Task: estimate the r²SCAN result for an ordered alloy with Os on 1 of 16 W sites in W (space group Im-3m) (neutral W15Os cell of symmetry Pm-3m, in tension along [100], other stresses relaxed).
Answer: transverse strain along [010] at 15% tensile strain -4.7 %